Computed values

When KO12P3Th2 in C2/c is calculated with r²SCAN, the electronic band gap at the r2SCAN level without SOC is 5.34 eV.